Computed values

Within MVS, a (110) slab of Hf-Zn compound Hf₃Zn₂ [P4/mmm] (d_slab = 9.1 Å) is found to have a density of states within about 0.2 eV of the Fermi energy of 0.785 states/eV per atom.